Computed values

At the TASK on r2SCAN+rVV10 geometries level, an orthorhombic (Pca2_1) HfO2(001) ferroelectric capacitor with Mo(110) electrodes at zero bias (8 cation planes thick, bcc Mo strained to fit the film, abrupt single-domain model, polarization counted from cubic fluorite, with 1 O removed for each outermost cation at its top interface, polarized toward the top interface) (remark: not checked against measurements) shows an n-type Schottky barrier shift at the top interface with respect to the stoichiometric case of -2.01 eV.
According to PBEsol on r2SCAN+rVV10 geometries, an MFM capacitor at 0 V (ferroelectric: Pca21 Hf0.5Zr0.5O2 (001), both electrodes: Si-terminated CoSi2 (001)) (8 cation planes thick, ordered alloy, fluorite-type CoSi2 strained to fit the film, abrupt single-domain model, polarization counted from cubic fluorite, with 1/2 H added for each outermost cation at its top interface, polarized away from the top interface) (remark: not checked against measurements; the electrode is strained by up to 5.1%) has an n-type Schottky barrier shift at the top interface with respect to the stoichiometric case of -0.17 eV.
At the TASK on r2SCAN+rVV10 geometries level, a wurtzite-type AlN(0001) capacitor with Ti-terminated TiN(111) electrodes at zero bias (8 cation planes thick, rock-salt TiN strained to fit the film, abrupt single-domain model, with 1/3 N added for each outermost cation at its top interface, polarized away from the top interface) (remark: not checked against measurements; sensitive to spin in the reference capacitor) shows an n-type Schottky barrier shift at the top interface with respect to the stoichiometric case of 0.97 eV.
At the TASK on r2SCAN+rVV10 geometries level, a polar o-phase (Pca21) Hf0.5Zr0.5O2 (111) layer between two grounded Pt (111) contacts (6 cation planes thick, ordered alloy, fcc Pt strained to fit the film, abrupt single-domain model, polarization counted from cubic fluorite, with Si in place of all the outermost cations at its top interface, polarized toward the top interface) (remark: not checked against measurements; an electrode reconstructed; rough, as the potential in the film isn't linear; an electrode reconstructed in the reference capacitor) shows an n-type Schottky barrier shift at the top interface with respect to the stoichiometric case of -0.59 eV.
According to RPBE on r2SCAN+rVV10 geometries, a shorted capacitor of polar (Pca21) Hf0.5Zr0.5O2 (001) between Ta-ended TaN(111) electrodes (8 cation planes thick, ordered alloy, rock-salt TaN strained to fit the film, abrupt single-domain model, polarization counted from cubic fluorite, with 1 O removed for each outermost cation at its top interface, polarized toward the top interface) (remark: not checked against measurements; an electrode reconstructed; an electrode reconstructed in the reference capacitor) has an n-type Schottky barrier shift at the top interface with respect to the stoichiometric case of -1.23 eV.